* monoclinic HfO2, Bi substitutional on Hf: HSE06 (remark: spin-orbit coupling matters here, and is left out; the host's gap may be too narrow; this method missed its lab check) (−/+) transition level above the valence band 2.03 eV, (−/+) transition level below the conduction band 3.66 eV